{"formula": "La₂YMg", "sg": "No. 99", "xc": "DFT-r2SCAN", "DOS(E_F) [per eV per atom]": 0.88}
{"formula": "LaSc₅Sb₆", "sg": "No. 12", "xc": "r2SCAN+rVV10", "DOS(E_F) [per eV per atom]": 0.14}
{"formula": "Sc₅HfAl₂", "sg": "No. 55", "xc": "DFT-r2SCAN", "DOS(E_F) [per eV per atom]": 0.81}
{"formula": "Ba₇Se₅S", "sg": "No. 63", "xc": "r2SCAN+rVV10", "DOS(E_F) [per eV per atom]": 0.28}
{"formula": "Cu₅AlSi₂", "sg": "No. 55", "xc": "DFT-r2SCAN", "DOS(E_F) [per eV per atom]": 0.26}
{"formula": "DyNiO₃", "sg": "No. 62", "xc": "r2SCAN+U", "DOS(E_F) [per eV per atom]": 0.12}
{"formula": "Ti₄Zn₅Ga₂", "sg": "No. 10", "xc": "DFT-r2SCAN", "DOS(E_F) [per eV per atom]": 0.49}
{"formula": "SrPdGaSi2", "sg": "I-4m2", "xc": "DFT-r2SCAN", "DOS(E_F) [per eV per atom]": 0.23}
{"formula": "Ca2ScRh4Sb3", "sg": "P-4m2", "xc": "DFT-r2SCAN", "DOS(E_F) [per eV per atom]": 0.54}
{"formula": "BaSr₂Pd", "sg": "No. 63", "xc": "r2SCAN+rVV10", "DOS(E_F) [per eV per atom]": 0.50}
{"formula": "PuMgBe₂H₈", "sg": "No. 147", "xc": "DFT-r2SCAN", "DOS(E_F) [per eV per atom]": 0.050}
{"formula": "Sc₂AgZn₆", "sg": "No. 191", "xc": "DFT-r2SCAN", "DOS(E_F) [per eV per atom]": 0.50}